Computed values

[r2SCAN+rVV10] Pt2B(0001) (P63/mmc) on top of LiTaO3(11-20) (R3c) (remark: this method failed a lab check: work of separation): interface separation energy = 1.23 J/m²